First-principles data

When interstitial N at the coincidence interface of tetragonal MoSi2(110) with Ti(0001) (one solute atom per 0.71 nm², matched at 4:9 surface cells, rotated by 0.1°, Ti strained by 2.8% and 2.5%) is calculated with r2SCAN meta-GGA (remark: not checked against measurements; an idealized interface, with no sites tried inside the Ti; the conductor would break within itself first), the free-surface segregation energy from an interstitial site in bulk MoSi2 (negative if bound) (solute on the Ti fracture surface) is -6.35 eV. When interstitial B at the coincidence interface of tetragonal MoSi2(110) with β-Si3N4(0001) (areal solute density 1/0.53 nm⁻², commensurate 3:1 surface cells, θ = 29.9°, ε(Si3N4) = 3.1%, 2.8%) is calculated with r2SCAN meta-GGA (remark: not checked against measurements; an idealized interface, with no sites tried inside the Si3N4; the fracture surfaces are metastable; may not be fully relaxed), the free-surface segregation energy from an interstitial site in bulk MoSi2 (negative if bound) (solute on the MoSi2 fracture surface) is -1.66 eV. When interstitial O at the coincidence interface of tetragonal MoSi2(110) with Ti-terminated TiN(111) (areal solute density 1/0.71 nm⁻², commensurate 4:9 surface cells, θ = 0.1°, ε(TiN) = 0.9%, 0.6%) is calculated with r2SCAN meta-GGA (remark: not checked against measurements; an idealized interface, with no sites tried inside the TiN; the conductor would break within itself first), the free-surface segregation energy from an interstitial site in bulk MoSi2 (negative if bound) (solute on the TiN fracture surface) is -6.90 eV. We ran r2SCAN meta-GGA on interstitial O at the MoSi2(110)/TaN(0001) coincidence interface (tetragonal MoSi2, Ta-terminated WC-type TaN) (areal solute density 1/0.71 nm⁻², commensurate 4:9 surface cells, θ = 0.1°, ε(TaN) = 2.8%, 2.5%) (remark: not checked against measurements; an idealized interface, with no sites tried inside the TaN; the host has moments that may be an artifact; the conductor would break within itself first) and found that its free-surface segregation energy from an interstitial site in bulk MoSi2 (negative if bound) (solute on the MoSi2 fracture surface) is -4.77 eV. When interstitial H at the coincidence interface of tetragonal MoSi2(110) with bcc Ta(110) (Γ = 1/1.06 atoms/nm², 3:7 interface supercell, twisted by 24.7°, Ta lattice strained 1.4% and -3.1%) is calculated with r2SCAN meta-GGA (remark: not checked against measurements; an idealized interface, with no sites tried inside the Ta; the conductor would break within itself first), the free-surface segregation energy from an interstitial site in bulk MoSi2 (negative if bound) (solute on the MoSi2 fracture surface) is -1.58 eV.